First-principles data

1. (NH4)2Mg3(HPO4)4·8H2O [P-1]: r²SCAN+rVV10 shifted to the HSE06 gap RI at 589 nm (vibration direction 42° from a) 1.52, RI at 589 nm (vibration direction 32° from b) 1.53, n (λ = 589 nm, E at 7° to c) 1.55
2. Ni3Cu2 [R-3m]: r²SCAN plasma frequency ω_p 6.40 eV, root-mean-square Fermi velocity 3.91 ×10⁵ m/s, λ × ρ_0 6.33 ×10⁻¹⁶ Ω m², ħω_p,min 5.83 eV, max. plasma freq. 6.66 eV, figure of merit ρλ along the optimal transport axis 5.73 ×10⁻¹⁶ Ω m²
3. monoclinic La₂HgS₄ [C2/m]: r²SCAN+rVV10 5d-projected electron count per La site in the occupied bands 1.7, 4f-projected electron count per La site in the occupied bands 0.2, centroid of the occupied La 4f PDOS (E_VBM = 0) -0.94 eV, 5d-projected electron count per Hg site in the occupied bands 9.9, centroid of the occupied Hg 5d PDOS (E_VBM = 0) -6.39 eV, 3p-projected electron count per S site in the occupied bands 4.8
4. cubic Ti₃PSe₃ [I4₁32]: r²SCAN electronic density of states at the Fermi level N(E_F) 0.27 per eV per atom
5. hexagonal Y₃Mg₃AgAl₂ [P6̄2m]: r²SCAN (remark: metallic, and in good metals electrons carry most of the heat) ratio of bulk to shear moduli (K/G) 1.56, longitudinal wave speed c_L 5.39 km s⁻¹, sound velocity v_T (shear mode) 3.17 km s⁻¹, average sound velocity 3.51 km s⁻¹, T_D 365 K, theoretical minimum κ_L 0.79 W/m·K
6. hexagonal MgCN₂ (magnesium cyanamide) [P6₃/mmc]: r²SCAN avg. Bader charge (Mg) 1.75 e, avg. Bader charge (C) 1.80 e, avg. Bader charge (N) -1.78 e
7. hexagonal RbMo₃S₃ [P6₃/m]: r²SCAN orbital-resolved DOS at E_F for Mo 4d (eV⁻¹ per Mo atom) 0.014, orbital-resolved DOS at E_F for S 3p (eV⁻¹ per S atom) 0.002
8. rhombohedral Cs₂Zr(IO₃)₆ [R3̄]: HSE computed E_g^dir 4.97 eV, bandgap calculated with spin–orbit coupling (SOC) 4.71 eV, computed minimum vertical band gap in the presence of SOC 4.85 eV
9. orthorhombic AmTaN₃ [Pnma]: r²SCAN mean atomic volume 13 Å^3/atom
10. orthorhombic Cu₃Au₃Zn₂ [Immm]: r²SCAN plasma frequency ω_p 6.95 eV, root-mean-square Fermi velocity 10.7 ×10⁵ m/s, λ × ρ_0 11.4 ×10⁻¹⁶ Ω m², ħω_p,min 6.15 eV, max. plasma freq. 7.40 eV, figure of merit ρλ along the optimal transport axis 10.1 ×10⁻¹⁶ Ω m²
11. tetragonal LiPbBiF₈ [I4̄]: r²SCAN avg. Bader charge (Li) 0.92 e, avg. Bader charge (Pb) 2.52 e, avg. Bader charge (Bi) 2.31 e, avg. Bader charge (F) -0.72 e
12. tetragonal Pd₉GaSn₂ [P4/mmm]: r²SCAN 4d-projected electron count per Pd site in the occupied bands 9.3, mean energy of the filled palladium 4d states measured from the Fermi level -2.65 eV, 4s-projected electron count per Ga site in the occupied bands 1.2, mean energy of the filled gallium 4s states measured from the Fermi level -6.23 eV, 4p-projected electron count per Ga site in the occupied bands 1.9, mean energy of the filled gallium 4p states measured from the Fermi level -3.76 eV